Computed values

Fr3Cu2AgSb2 in C2/m by hybrid DFT (HSE06) (remark: doubtful: the cell and its end members may not have kept one structure) → mixing energy relative to Fr3Ag3Sb2 and Fr3Cu3Sb2 in the R-3m structure -0.193 meV per atom